{"compound": "Mn solute at the hcp Ru (21-31) twin boundary", "system": "substitutional at Ru site, 1.07 solute atoms/nm²", "method": "DFT (LDA)", "local magnetic moment on the Mn solute [μ_B]": 1.77}